First-principles data

C4H3F2N in No. 61
functional: evGW0@PBEsol
calculated bandgap energy: 6.18 eV

Nb2HfP in No. 63
functional: HSEsol
calculated bandgap energy: 0.00 eV